Calculated properties

SiH(CH<sub>3</sub>)<sub>3</sub> adsorbed on the (110) face of molybdenum with an existing adlayer of 2.3 acac/nm², 1.75 nm² cell, acac: acetylacetonate
functional: r2SCAN+rVV10//rev-vdW-DF2
remark: the same calculation in rev-vdW-DF2 missed its lab check on clean surfaces; an adsorbed state may be short-lived; it may split as it lands; the layer has a lower arrangement that the search missed; the clean surface's cell may differ in width
change in adsorbate binding energy from the clean surface (positive = weakened, negative = strengthened): 0.08 eV

SiH<sub>3</sub>CH<sub>3</sub>(ads) on CoSi(100) (Co/Si-terminated, precovered with Cp at 1.9 × 10¹⁴ cm⁻²), 1.56 nm² cell
functional: rev-vdW-DF2
remark: this method missed its lab check on clean surfaces; it may split as it lands; the clean surface's cell may differ in width
change in adsorbate binding energy from the clean surface (positive = weakened, negative = strengthened): 0.00 eV